When an adlayer of TaCp on Si-terminated TaSi2(10-12) (lateral cell area: 2.04 nm²) is calculated with rev-vdW-DF2 (remark: the surface itself rearranges), the work function at a coverage of 2.0 per nm² is 3.87 eV, the mean net charge per adsorbate from Bader analysis, coverage 2.0 per nm² is 0.60 e, the work function at a coverage of 2.5 per nm² is 3.82 eV, the mean net charge per adsorbate from Bader analysis, coverage 2.5 per nm² is 0.58 e, the work function at a coverage of 2.9 per nm² is 3.81 eV and the mean net charge per adsorbate from Bader analysis, coverage 2.9 per nm² is 0.56 e.

When gaseous BCl3(NMe3) (name: trichloro(trimethylamine)boron) is calculated with binary-encounter-Bethe (BEB) theory on Hartree-Fock orbitals with an ωB97M-V threshold (remark: not checked against measurements), the electron-impact total ionization cross section (TICS) at 100 eV is 20.3 Å², the electron-impact total ionization cross section (TICS) at 200 eV is 16.0 Å², the electron-impact total ionization cross section (TICS) at 500 eV is 9.30 Å² and the electron-impact total ionization cross section (TICS) at 1000 eV is 5.61 Å².